Computed values

Compound, Space group, System, Theory, Remark, Result
h-BN, P63/mmc, "Be on B's site next to Be on B's site, at the measured lattice, charge -1, spin 1/2, about C2 symmetry, nucleus: N with 3 B at 1.43 to 1.47 Å, 2.44 Å from the atom with the most spin, mean of 2 alike", DD-PBE0 on HSE06 geometries, "the sign means little, as η is near 1", ¹⁴N NQCC -0.41 MHz
rutile GeO2, P42/mnm, "Al on Ge's site next to N on O's site, charge +1, spin 1/2, about C1 symmetry, nucleus: N with 1 O at 1.42 Å, 1 Al at 1.89 Å and 1 Ge at 1.94 Å, part of the defect and with the most spin", r2SCAN on HSE06 geometries, this charge is never the stable one, ¹⁴N NQCC -6.48 MHz; integrated spin magnetization in the atom's Voronoi volume 0.769 electrons
wurtzite AlN, P63mc, "Li on Al's site next to O on N's site, charge +1, spin 1, about Cs symmetry, nucleus: N with 3 Al at 1.86 Å and 1 Li at 1.98 Å, 3.28 Å from the atom with the most spin", r2SCAN on HSE06 geometries, -, ¹⁴N NQCC 0.96 MHz; integrated spin magnetization in the atom's Voronoi volume 0.180 electrons
hexagonal GaN, -, "Zn incorporated on the Ga sublattice next to Mg incorporated on the Ga sublattice, charge 0, spin 1, about Cs symmetry, nucleus: N with 3 Ga at 1.92 to 1.94 Å and 1 Zn at 2.01 Å, 3.22 Å from the atom with the most spin, mean of 2 alike", PBEsol on HSE06 geometries, "probably depends on the cell's size; not a gapped ground state in this method; the sign means little, as η is near 1", ¹⁴N NQCC -0.15 MHz